Calculated properties

* Mg1 S3 Zn2(112̄0) surface [R3m], 5.8 Å thick layer: PET-OMat-S+D3(BJ) (machine-learned potential) surface energy γ 0.68 J m-2